Computed values

Q: What does r2SCAN give for BaGaSnH (P3m1)?
A: The conduction-band effective mass is 0.04 mₑ.

Q: What does PBEsol give for RbKBa₂P₂ (#115) (1/1 superlattice)?
A: The conduction-band effective mass is 0.25 mₑ.

Q: What does MS0 give for KNaIn₂As₂ (#11) (2/2 superlattice)?
A: The conduction-band effective mass is 0.14 mₑ.

Q: What does MS0 give for In₂SeSH₂ (#1) (1/1 superlattice)?
A: The conduction-band effective mass is 0.31 mₑ.

Q: What does PBEsol give for SrAsH (R3m)?
A: The conduction-band effective mass is 0.34 mₑ.

Q: What does PBEsol give for Na₂SrSeS (#164) (4/4 superlattice)?
A: The conduction-band effective mass is 0.24 mₑ.

Q: What does MGGAC give for zinc blende boron phosphide?
A: The conduction-band effective mass is 0.31 mₑ.
In the lab, BP (F-43m) shows an electron mass of 0.67 m_e (zincblende, 300 K).

Task: estimate the r2SCAN+D3(BJ)-ATM result for RbHTe (#11).
Answer: conduction-band effective mass 0.68 mₑ

Task: estimate the LDA result for wolframite-type ScNbO4 (P2/c).
Answer: conduction-band effective mass 1.62 mₑ

Q: What does HSE06 give for KAlSb (C2/m)?
A: The conduction-band effective mass is 0.32 mₑ.

Task: estimate the PBEsol result for CaC2-type barium peroxide (remark: doubtful: it relaxed to a cell whose proportions differ from the given one's by over 8%).
Answer: conduction-band effective mass 0.56 mₑ

Task: estimate the vdW-DF3-opt2 result for NaLiTa₂O₆ (#146) (1/1 superlattice).
Answer: conduction-band effective mass 0.90 mₑ

Q: What does HSE06 give for MgCdSe₂ (#122)?
A: The conduction-band effective mass is 0.17 mₑ.

Q: What does r2SCAN+rVV10 give for wurtzite GaAs (P63mc)?
A: The conduction-band effective mass is 0.06 mₑ.
Experimentally, GaAs (cubic (Td), F-43m) has an electron mass of 0.066 m_e (single crystal).

Q: What does LDA give for B₂AsP (#115) (2/2 superlattice)?
A: The conduction-band effective mass is 0.33 mₑ.

Q: What does HSE06 give for BaMgSbH (#129)?
A: The conduction-band effective mass is 0.42 mₑ.